DFT results

Aluminum-site tin (site 1 of 2) in AlGa<sub>2</sub>P<sub>3</sub> [Pm, No. 6] (on 1 of 4 sublattice sites) was studied in LDA, where its calculated largest energy gap near the Fermi level equals 1.126 eV and its calculated E<sub>LUMO</sub> − E<sub>HOMO</sub> equals 0.000 eV.

Within r2SCAN, a (001)-cut slab of CuBa<sub>2</sub>P<sub>2</sub>O<sub>8</sub> (≈13 Å thick, O → S substitution at the outermost O sites) is found to have a net magnetic moment μ of 0.1 μB per atom.